Formula	Space group	System	Method	Result
TaVSi	Fmmm	NSP calculation	DFT-r2SCAN	theoretical density 9.77 g cm⁻³; cohesive energy 6.24 eV atom⁻¹; total DOS at the Fermi energy 0.626 per eV per atom
In<sub>2</sub>GeI<sub>8</sub>	C2/m	-	r2SCAN+rVV10	E<sub>form</sub> -0.50 eV atom⁻¹
MgZn<sub>2</sub>Se<sub>3</sub>	Cc	-	DFT-HSE06	computed minimum vertical gap between the valence and conduction bands 2.84 eV
NaClF<sub>4</sub>	I4/mcm	-	DFT-r2SCAN	theoretical density 2.82 g cm⁻³; energy above the convex hull of competing phases -55 meV/atom; cohesive energy 2.47 eV atom⁻¹
Sr<sub>3</sub>AsP<sub>2</sub>	P-62m	-	diffusion Monte Carlo on cohesion (with LDA's fixed nodes, against r2SCAN)	DMC correction to the cohesive energy -0.14 eV atom⁻¹
MnPd<sub>3</sub>Zn<sub>12</sub>(1 1 4)	P4/mmm	-	DFT-PBEsol	workfunction 4.69 eV
FeB-type LaCu	-	temperature: 1100, phases: melt	DFT-r2SCAN	mass density ρ of the liquid phase at 1100 K from first-principles MD 6.41 g cm⁻³; mean atomic diffusivity D in the liquid phase (AIMD, 1100 K) 1.2 10⁻⁵ cm²/s; electronic density of states at the Fermi level of the liquid at 1100 K from ab initio molecular dynamics 0.93 per eV and atom
diarsenic pentaselenide (As<sub>2</sub>Se<sub>5</sub>)	Fdd2	-	the RPA on formation and cohesion (on r2SCAN's orbitals)	RPA cohesive energy 2.56 eV atom⁻¹; formation energy in the random phase approximation -0.06 eV atom⁻¹
half-Heusler NbRuSb	F-43m	(100) surface	DFT-r2SCAN	specific surface energy 2.20 J/m^2
CuNbF<sub>6</sub>(2-1-16)	R-3	-	r2SCAN+rVV10	specific surface energy 0.34 J/m^2
Mg2ZnP2	P3m1	-	DFT-r2SCAN	shear modulus 34 GPa; E-modulus 89 GPa
Zn<sub>2</sub>SnSiN<sub>4</sub>	Pmn2<sub>1</sub>	-	DFT-HSE06	computed E<sub>gap</sub> 2.59 eV
MnSc2Se2S2	Cm	(100) surface	DFT-r2SCAN	specific surface energy 0.55 J/m^2
YSc<sub>2</sub>S<sub>3</sub>	P-3m1	-	DFT-r2SCAN	E<sub>form</sub> -2.15 eV atom⁻¹
LiCaP(1 1 1)	Pnma	-	DFT-r2SCAN	specific surface energy 0.94 J/m^2
LiMnO4·3H2O	P63mc	-	the RPA on formation and cohesion (on r2SCAN's orbitals)	RPA cohesive energy 3.53 eV atom⁻¹